FeNiPt2 in I-4m2 / PBEsol+DMFT / largest screened d-shell local moment in the paramagnetic phase: 2.687 Bohr magnetons / largest instantaneous d-shell magnetic moment: 2.886 Bohr magnetons
FeLiN(100) surface in Pmn21, 5.7-Å-thick slab / MACE-MPA-0 (machine-learned potential) / surface energy γ: 1.22 J/m2